arsenic(II) sulfide (AsS) (space group P212121), neutral S(i) center, 32-atom host supercell, As-rich regime by OFR2 (remark: doubtful: it includes the strain energy of another functional's geometry) => E_form -0.02 eV
ScZrRuIn (space group P4mm), Ti(Sc) center, substitution level 1/8 by DFT (r2SCAN) => calculated occupied-unoccupied gap 0.000 eV
SrCaMo2O8 (space group I-4m2) by DFT (PBEsol) => calculated largest E_g near the Fermi energy 3.841 eV, calculated occupied-unoccupied gap 3.841 eV
SrPtZn (space group P-6m2), (11-20) face, 10.8 Å slab by DFT (PBEsol) => work function Φ 3.24 eV
Heusler MnPd2In, (110) face, 4.5 Å slab by AM05 => magnetic moment 1.14 Bohr magnetons per atom
LaCu4P3 (space group P4/mmm), neutral V(Cu) center, 32-atom supercell by HISS => DOS within ~0.4 eV of E_F 0.283 states/eV per atom
Nb3AlC2N2 (space group P3m1), neutral N-on-C antisite (site 1 of 2), 32-atom cell, from the pure elements by PET-OMAD-S (machine-learned potential) => E_form -1.98 eV
Ag2Te2Se (space group C2/m), (100) face, 10.4 Å slab by hybrid DFT (HSE06) => DOS within ~0.2 eV of E_F 0.304 states/eV per atom
Ag3Cu (space group P63/mmc), (10-10) surface, 9.7 Å film by WC => work function Φ 4.37 eV
Pb4Sn2Se5Te (space group P3m1), neutral Se(Sn) center (site 2 of 2), supercell size: 36 atoms, reference: pure elements by hybrid DFT (HSE06) (remark: doubtful: it includes the strain energy of another functional's geometry) => E_form 1.71 eV
Sr5O4 (space group I4/m), Ca(Sr) center (5-fold site), substitution level 1/20 by r²SCAN+D3(BJ) => energy of substitution -0.21 eV
Rb2LiAs (space group Cmcm), (010) face, 8.2 Å slab by DFT (PBEsol) => E_vac − E_CBM 1.52 eV
Na2ZnGe2Se6 (space group Fmmm), P(Se) center (2-fold site), substitution level 1/24 by hybrid DFT (HSE06) => a 11.21 angstrom, unit-cell parameter b 11.20 angstrom, c-axis length 18.94 angstrom, average distance from the dopant site to its 2 nearest neighbors 2.338 angstrom, relative variation of the volume per atom -0.047 %
Sc3In2Al (space group P4/mmm), Ge(In) center, substitution level 1/8 by DFT (PBEsol) => energy of substitution -0.16 eV
Ir2Pd3 (space group R-3m) by DFT (r2SCAN) => a 2.744 angstrom, c-axis length 33.53 angstrom
TaW3S5Se3 (space group Cm), neutral Se-on-W antisite (site 2 of 3), 24-atom cell by r²SCAN+SOC => DOS within ~0.4 eV of E_F 0.166 states/eV per atom
MgAg2Al2 (space group P-1) by rSCAN => DOS within ~0.4 eV of E_F 0.262 states/eV per atom
ordered Hf0.8Ti0.2C, slab cut parallel to the (100) plane, ~7 Å thick ({310} of the parent cubic lattice), outermost C replaced by B by DFT (PBEsol) => work function Φ 3.93 eV
SrV2O5 (space group Pmmn), Cr substituting for V, 1 in 8 by DFT (r2SCAN) => total spin magnetic moment of the cell 1 μB, largest atomic spin magnetic moment 1.661 μB
Mg3Hf2 (space group R-3m), (11-20) surface, 6.3 Å film by hybrid DFT (HSE06) => calculated bandgap energy 0.00 eV
Sr2HfSnO6 (space group I4/m), Pb substituting for Sn, 1 in 4 by DFT-LDA (remark: doubtful: it includes the strain energy of another functional's geometry) => energy of substitution 3.09 eV
YAu2Ga2 (space group I4/mmm), neutral Au interstitial, 25-atom cell, from the pure elements by rSCAN (remark: doubtful: it includes the strain energy of another functional's geometry) => E_form 1.12 eV
Mg3La3AuIn2 (space group P31m), Al substituting for In, 1 in 12 by hybrid DFT (HSE06) => energy of substitution 0.45 eV
Sc2RhGeSi (space group C2/m) by MACE-MPA-0 (machine-learned potential) => volume 17.5 Å^3/atom